First-principles data

| compound | symmetry | method | compression modulus [GPa] |
|---|---|---|---|
| orthorhombic PdAu6Zn5 | Cmmm | r2SCAN meta-GGA | 130 |